Compound	Space group	Case	Functional	Remark	E_surf [J/m2]
barite-type TlO₄Cl	-	(001) face, 11.2 Å thin film	r²SCAN	-	0.11
Hf3ZrBi2P2	P3m1	(11-20) surface, 3.8 Å film	HSEsol	doubtful: it includes the strain energy of another functional's geometry	1.22
Rb2CdZn2O4	C2/m	(110) surface, 9.8 Å film	r2SCAN+D4	doubtful: the reference from which the result counts may be unsound	0.64
ThCr2Si2-type BaRu₂As₂	-	(101) face, 7.8 Å thin film	r²SCAN	-	1.34